optB88-vdW predicts that MoSeTe in C2/m has a D(E) averaged from about 0.2 eV below to about 0.2 eV above EF of 0.423 states/eV per atom.
r2SCAN predicts that Np2Rh2Al in P4/mbm has a D(E) averaged from about 0.2 eV below to about 0.2 eV above EF of 1.449 states/eV per atom, a spin polarisation in the vicinity of the Fermi level of 56.72 % and a largest atomic spin magnetic moment of 3.504 μB.